PBEsol run on Mg14YSn (#187) finished: mean density of states in a window of roughly ±0.4 eV centred on E_F = 0.520 states/eV per atom